Calculated properties

According to DFT-PBEsol, TaNbN2 (P-6m2) (remark: without LO-TO splitting) has a top optical phonon of 665 cm⁻¹.